Calculated properties

The (010) surface of Y6PtZn5 (Cmmm) (22.3 Å film) was studied in DFT-r2SCAN, where its WF equals 3.59 eV.
Within r2SCAN+D3(BJ), a (11-20) slab of rhombohedral Al4 Cu3 (R-3m) (film thickness 5.6 Å) is found to have a WF of 4.30 eV.
A (110) slab of orthorhombic Pd1 Zn5 (Amm2) (film thickness 7.0 Å) was studied in DFT-PBEsol, where its WF equals 4.59 eV.
Within DFT-HSE06, a (001) slab of tetragonal Gd1 Ge1 Sc1 (I4/mmm) (film thickness 15.5 Å) is found to have a WF of 2.72 eV.